crystal & symmetry & system & functional & theoretical lowest direct band-gap energy E_dir [eV] \\
\hline
Ge₂SSeSn₂Te₂ & Pm & at 2 GPa & WC & 0.236 \\